Simulation summary

Task: estimate the r2SCAN+rVV10 result for Co_4 on clean MgO(100) (lowest-energy structure found, unreacted with the surface) (remark: this method missed its lab check).
Answer: island binding energy per atom with respect to well-separated adatoms (> 0 if bound) 1.04 eV, energy to remove one atom from the cluster as an isolated adatom 1.87 eV, E_b/n relative to isolated gas-phase atoms (positive = bound) 2.64 eV and E_2 + E_2 − E_N (adsorbed clusters, N the total number of atoms) 2.34 eV

Q: What does RPBE give for Al_4 cluster on bare TaN(100) with a distorted cubic structure of the substrate (lowest-energy structure found, unreacted with the surface) (remark: the same calculation in r2SCAN+rVV10 missed its lab check; a larger cell may hold a lower, longer shape; a soft, vacancy-free slab, unlike the real crystal)?
A: The island binding energy per atom with respect to well-separated adatoms (> 0 if bound) is 0.18 eV, the energy to remove one atom from the cluster as an isolated adatom is 0.21 eV, the excess energy per atom relative to the bulk metal is 0.35 eV, the E_b/n relative to isolated gas-phase atoms (positive = bound) is 2.81 eV and the E_2 + E_2 − E_N (adsorbed clusters, N the total number of atoms) is 0.24 eV.